DFT results

r²SCAN run on Ba2Pt4CuGe3 [P-4m2] finished: density of states at the Fermi energy including spin-orbit interaction = 0.53 per eV per atom
r2SCAN+rVV10 run on CuMnTe4 [P21/c] finished: density of states at the Fermi energy including spin-orbit interaction = 0.33 per eV per atom